CoPd2F9 (P321, trigonal)
functional: r2SCAN
formation energy from the elements: -1.65 eV/atom

Sr3Ta6Si4O26 (P-62m)
functional: r²SCAN, static, by perturbation theory
maximum co-polarised NLO coefficient d in the static limit: 0.59 pm/V
powder-averaged static SHG coefficient: 0.406 pm/V